Compound	Space group	Functional	Result
YbAg	Pm-3m	GGA-PBEsol	product λ⟨ω²⟩ of EPC constant and mean square phonon frequency 15 meV²; Allen–Dynes logarithmic average frequency 7.6 meV; thermodynamic critical field μ₀H_c(T = 0 K) 0 mT
Hf2NH	P3m1	GGA-PBEsol	product λ⟨ω²⟩ of EPC constant and mean square phonon frequency 468 meV²; Allen–Dynes logarithmic average frequency 25.3 meV
C14 Laves phase KAu2	P63/mmc	GGA-PBEsol	product λ⟨ω²⟩ of EPC constant and mean square phonon frequency 23 meV²; Allen–Dynes logarithmic average frequency 7.7 meV
MgAgBi	F-43m	GGA-PBEsol	product λ⟨ω²⟩ of EPC constant and mean square phonon frequency 32 meV²; Allen–Dynes logarithmic average frequency 7.3 meV
CaRhH2	P4/mmm	GGA-PBEsol	product λ⟨ω²⟩ of EPC constant and mean square phonon frequency 1062 meV²; Allen–Dynes logarithmic average frequency 35.4 meV
Zr2CS MAX phase	P63/mmc	GGA-PBEsol	product λ⟨ω²⟩ of EPC constant and mean square phonon frequency 229 meV²; Allen–Dynes logarithmic average frequency 31.5 meV
ZrCoGeH	P4/nmm	GGA-PBEsol	product λ⟨ω²⟩ of EPC constant and mean square phonon frequency 954 meV²; Allen–Dynes logarithmic average frequency 27.8 meV; thermodynamic critical field μ₀H_c(T = 0 K) 0 mT
CaZnSi	P63/mmc	GGA-PBEsol	product λ⟨ω²⟩ of EPC constant and mean square phonon frequency 76 meV²; Allen–Dynes logarithmic average frequency 15.6 meV